{"compound": "cubic ZnTe(110)/rhombohedral CuAlO2(01-12) stack", "method": "r2SCAN+rVV10", "work of separation [J/m²]": 0.61, "shortest distance across [Å]": 2.10, "interface dipole [eV]": 0.41}